Simulation summary

We ran r2SCAN on Mg2YIn5O2 [I4/mmm] (remark: doubtful: the cell and its end members may not have kept one structure) and found that its mixing energy relative to MgY3O and MgIn3O in the Pm-3m structure is -151.1 meV per atom.
We ran PBEsol on MgYIn2O [P4/mmm] (remark: doubtful: the cell and its end members may not have kept one structure) and found that its mixing energy relative to MgY3O and MgIn3O in the Pm-3m structure is -269.1 meV per atom.